[B2GP-PLYP-D3(BJ)//ωB97X-D3(BJ)] gaseous AlCl3(thf), name: trichloro(tetrahydrofuran)aluminium (remark: not checked against measurements; the ion is at best metastable; a dipole-bound anion wouldn't show in this basis): adiabatic electron affinity (anion is a weakly bound complex of fragments) = -0.01 eV
[r2SCAN-D4//ωB97X-D3(BJ)] gaseous Co(CO)2, name: dicarbonylcobalt (remark: not checked against measurements; the double hybrid and the other functionals disagree; a ground state's spin is unsure): EA (adiabatic) = 1.04 eV, vertical detachment energy of the anion = 1.09 eV
[ωB97M-V//ωB97X-D3(BJ)] gaseous SnCl(OMe2), name: chloro(dimethyl ether)tin (remark: not checked against measurements): adiabatic electron affinity (anion is a weakly bound complex of fragments) = 1.00 eV
[CCSD(T)//ωB97X-D3(BJ)] gaseous AlCpMe2, name: (cyclopentadienyl)dimethylaluminium (remark: not checked against measurements; the ion is at best metastable): EA (adiabatic, to the rearranged anion) = 0.06 eV, vertical detachment energy of the rearranged negative ion = 1.11 eV
[PBE0-D3(BJ)//ωB97X-D3(BJ)] gaseous RuCl3(NH2), name: amidotrichlororuthenium (remark: not checked against measurements; a ground state's spin is unsure): EA (adiabatic) = 3.32 eV, vertical detachment energy of the anion = 3.81 eV
[PBE0-D3(BJ)//ωB97X-D3(BJ)] gaseous LuCl, name: lutetium monochloride (remark: not checked against measurements; includes a large, rough spin-orbit shift; more diffuse functions might bind the anion more): EA (adiabatic) = 0.44 eV, vertical detachment energy of the anion = 0.46 eV
[CCSD(T)//ωB97X-D3(BJ)] gaseous SeH(vinyl), name: hydrido(vinyl)selenium (remark: not checked against measurements; the ion is at best metastable): EA (adiabatic) = -0.78 eV, vertical detachment energy of the anion = 0.94 eV
[ωB97M-V//ωB97X-D3(BJ)] gaseous AlBr2(NHMe2), name: dibromo(dimethylamine)aluminium (remark: not checked against measurements): EA (adiabatic) = 1.72 eV
[B2GP-PLYP-D3(BJ)//ωB97X-D3(BJ)] gaseous Ru(NH2), name: amidoruthenium (remark: not checked against measurements; a ground state's spin is unsure): EA (adiabatic) = 0.69 eV, vertical detachment energy of the anion = 0.71 eV
[B2GP-PLYP-D3(BJ)//ωB97X-D3(BJ)] gaseous Co(acac)2, name: bis(acetylacetonato)cobalt (remark: not checked against measurements; the double hybrid and the other functionals disagree; a ground state's spin is unsure; spin-contaminated; an electronic state is unsure): EA (adiabatic) = -0.87 eV, vertical detachment energy of the anion = -0.33 eV
[ωB97M-V//ωB97X-D3(BJ)] gaseous HSO2, name: hydridodioxosulfur: EA (adiabatic) = 2.57 eV
[PBE0-D3(BJ)//ωB97X-D3(BJ)] gaseous RuH(CO), name: carbonylhydridoruthenium (remark: not checked against measurements; a ground state's spin is unsure): EA (adiabatic) = 0.87 eV, vertical detachment energy of the anion = 1.70 eV
[PBE0-D3(BJ)//ωB97X-D3(BJ)] gaseous AlH(OMe)2, name: hydridodimethoxoaluminium (remark: not checked against measurements; the ion is at best metastable): EA (adiabatic) = 0.15 eV, vertical detachment energy of the anion = 1.09 eV
[B2GP-PLYP-D3(BJ)//ωB97X-D3(BJ)] gaseous ZnEt2(PMe3), name: diethyl(trimethylphosphine)zinc (remark: not checked against measurements; the ion is at best metastable; a dipole-bound anion wouldn't show in this basis): adiabatic electron affinity (anion is a weakly bound complex of fragments) = -0.64 eV
[ωB97M-V//ωB97X-D3(BJ)] gaseous Mo(NH2)4, name: tetraamidomolybdenum (remark: not checked against measurements; a ground state's spin is unsure): EA (adiabatic) = 0.12 eV, vertical detachment energy of the anion = 0.90 eV
[ωB97M-V//ωB97X-D3(BJ)] gaseous BMe2(O2CH), name: (formato)dimethylborane (remark: not checked against measurements; the ion is at best metastable): EA (adiabatic) = -0.21 eV, vertical detachment energy of the anion = 1.16 eV
[CCSD(T)//ωB97X-D3(BJ)] gaseous ReO(NH2), name: amidooxorhenium (remark: not checked against measurements; a ground state's spin is unsure): EA (adiabatic) = 1.51 eV, vertical detachment energy of the anion = 1.68 eV
[B2GP-PLYP-D3(BJ)//ωB97X-D3(BJ)] gaseous IrH(PF3), name: hydrido(trifluorophosphine)iridium (remark: not checked against measurements; includes a large, rough spin-orbit shift): EA (adiabatic) = 2.22 eV
[B2GP-PLYP-D3(BJ)//ωB97X-D3(BJ)] gaseous NbMe2, name: dimethylniobium (remark: not checked against measurements; a ground state's spin is unsure): EA (adiabatic) = 0.54 eV, vertical detachment energy of the anion = 0.68 eV
[CCSD(T)//ωB97X-D3(BJ)] gaseous GaMe3(NH3), name: amminetrimethylgallium (remark: not checked against measurements; the ion is at best metastable; a dipole-bound anion wouldn't show in this basis): adiabatic electron affinity (anion is a weakly bound complex of fragments) = -0.62 eV
[PBE0-D3(BJ)//ωB97X-D3(BJ)] gaseous SiH2FI, name: fluoroiodosilane (remark: not checked against measurements): EA (adiabatic) = 0.56 eV, vertical detachment energy of the anion = 2.43 eV
[r2SCAN-D4//ωB97X-D3(BJ)] gaseous Ge(OEt)4, name: tetraethoxygermane (remark: not checked against measurements; the ion is at best metastable): EA (adiabatic) = 0.18 eV, vertical detachment energy of the anion = 1.96 eV
[PBE0-D3(BJ)//ωB97X-D3(BJ)] gaseous Ni(CO)3(PH3), name: tricarbonyl(phosphine)nickel (remark: not checked against measurements): adiabatic electron affinity (anion is a weakly bound complex of fragments) = 0.38 eV, negative-ion vertical detachment energy (ion made up of loosely held fragments) = 1.36 eV
[ωB97M-V//ωB97X-D3(BJ)] gaseous CH2CHCF2CF2 (remark: not checked against measurements): adiabatic electron affinity (anion is a weakly bound complex of fragments) = 1.82 eV
[ωB97M-V//ωB97X-D3(BJ)] gaseous Hf(MeCp)(NMe2)2, name: bis(dimethylamido)(methylcyclopentadienyl)hafnium (remark: not checked against measurements; more diffuse functions might bind the anion more): EA (adiabatic) = 0.01 eV, vertical detachment energy of the anion = 0.09 eV
[ωB97M-V//ωB97X-D3(BJ)] gaseous GeMe2(Me-amd), name: (N,N'-dimethylacetamidinato)dimethylgermanium (remark: not checked against measurements): EA (adiabatic) = 1.73 eV
[CCSD(T)//ωB97X-D3(BJ)] gaseous GaH(NH2)2, name: diamidohydridogallium (remark: not checked against measurements; the ion is at best metastable): EA (adiabatic) = -0.33 eV, vertical detachment energy of the anion = 0.50 eV
[ωB97M-V//ωB97X-D3(BJ)] gaseous Si2H6, name: disilane (remark: not checked against measurements; the ion is at best metastable): EA (adiabatic) = -0.55 eV, vertical detachment energy of the anion = 0.62 eV
[ωB97M-V//ωB97X-D3(BJ)] gaseous CH2ClCH2Cl, name: 1,2-dichloroethane (remark: not checked against measurements): adiabatic electron affinity (anion is a weakly bound complex of fragments) = 0.52 eV
[r2SCAN-D4//ωB97X-D3(BJ)] gaseous NiI, name: nickel monoiodide (remark: not checked against measurements; the double hybrid and the other functionals disagree; a ground state's spin is unsure): EA (adiabatic) = 1.65 eV
[ωB97M-V//ωB97X-D3(BJ)] gaseous GeH3(SH), name: (sulfanyl)germane (remark: not checked against measurements; the ion is at best metastable): EA (adiabatic) = -0.14 eV, vertical detachment energy of the anion = 1.50 eV
[PBE0-D3(BJ)//ωB97X-D3(BJ)] gaseous Ir(C5Me5)(C2H4)2, name: bis(ethylene)(pentamethylcyclopentadienyl)iridium (remark: not checked against measurements; more diffuse functions might bind the anion more; the ion is at best metastable; a dipole-bound anion wouldn't show in this basis): EA (adiabatic) = -0.68 eV